DFT results

compound	space group	system	functional	remark	result	measured
orthorhombic AlAsB3Sb3	#38	1.5 GPa	DFT-PBEsol	without LO-TO splitting	highest zone-center phonon frequency 604 cm-1	-
tetragonal Co-Zn compound CoZn3	#139	-	DFT-HSE06	doubtful: a missing or small moment may come from starting with too little spin, or none	lowest optical phonon at the zone centre (negative if imaginary) 134.1 cm⁻¹	-
tetragonal W-Ru-Cu compound WRu2Cu	#123	fixed WPt2Cu cell	DFT-PBEsol	-	mean distance to the nearest neighbour 2.682 Å; mean distance from the Ru site to its 12 nearest neighbours 2.718 Å	-
cubic Nb-Pd compound Nb3Pd	#223	-	PET-OMat-S (machine-learned potential)	-	formation energy -0.14 eV/atom	-
trigonal Zn2SiO4 (zinc silicate)	#164	-	LAK	doubtful: it includes the strain energy of another functional's geometry	formation energy -2.22 eV/atom	Zn2SiO4 (R-3): formation enthalpy = -1643.1 kJ/mol (298 K)
orthorhombic Al4P3Sb	#25	-	DFT-HSE06	-	highest zone-centre vibration of the computed cell 438.8 cm⁻¹	-
rhombohedral GaSSb3Te5	#160	4 GPa	r²SCAN+rVV10	-	lowest optical phonon at the zone centre (negative if imaginary) 25.57 cm⁻¹	-
Ba3SrZn2Bi2Sb2	Pm	-	DFT (LDA)	doubtful: it includes the strain energy of another functional's geometry	formation energy -0.78 eV/atom	-
rhombohedral BrClSr	#166	under biaxial strain of -0.5% in the (11-20) plane	PET-MAD-S 1.6 (machine-learned potential)	-	volume 31.0 Å³/atom	-
Sr2CdO3	I4/mmm	at 16 GPa	MACE-MPA-0 (machine-learned potential)	-	volume 14.3 Å³/atom	-
orthorhombic Na3AlAs2 (sodium aluminum arsenide)	#72	-	HSEsol	-	computed band gap 1.58 eV	-
In5Ga2Sb3As4	R3m	-1.2% uniaxial strain along [0001]	DFT-PBEsol	-	lowest optical phonon at the zone centre (negative if imaginary) 21.44 cm⁻¹	-
rhombohedral AgCuF6 (silver copper fluoride)	#148	under biaxial strain of +1.2% in the (11-20) plane	HISS	-	computed band gap 3.48 eV	-
FeB-type hafnium monosilicide	#62	ε_biax = +1.5% in the (100) plane, all other strains zero	MACE-MPA-0 (machine-learned potential)	-	energy relative to the unstrained cell 8.596 meV/atom; mean in-plane stress, positive in tension 5.141 GPa	-
HfZr2NbN4	Pmmm	-	DFT (LDA)	-	density of states within about 0.2 eV of the Fermi level 0.335 states/eV per atom	-
cubic Pd-Cu-In compound PdCu4In	#216	-	SevenNet-0 (machine-learned potential)	-	formation energy -0.09 eV/atom	-